DFT results

formula; system; method; remark; lowest-formation-energy charge state with the Fermi level at the valence band edge of 4H-SiC [e]; stable charge state at the CBM of 4H-SiC [e]
H interstitial near the nitrided SiO₂/4H-SiC interface on the polar (0001) and (000-1) faces; 4.9 Å into the 4H-SiC from interface 1, the Si face, (0001), of 4H-SiC against nitrided SiO2, bonded to 1 C + 1 Si at charge +1, bonded to 2 Si at charge -1; TASK; "one site in one model; shallow levels aren't counted; its depth differs with its charge"; 1; -1